crystal, space group, case, theory, remark, result
Ca2Co3Zn, R-3m, -, DFT (PBEsol), -, density 5.727 g/cm³; mean distance to the nearest neighbour 2.671 Å; lattice constant a 5.031 Å; lattice constant c 12.79 Å; mean distance from the Co site to its 12 nearest neighbours 2.766 Å
ThZrTiO₆, Cm, +0.8% strain applied along the [100] axis, DFT (r2SCAN), doubtful, electron effective mass 3.86 electron masses
Co6BPb2, P-62m, -, vdW-DF-cx, -, calculated band gap 0.0 eV
Ca₂GeS₄, P2₁/m, -1.2% strain applied along the [001] axis, hybrid DFT (HSE06), -, "calculated smallest direct gap 3.368 eV; energy relative to the unstrained cell 0.806 meV/atom; uniaxial stress, positive in tension -0.863 GPa"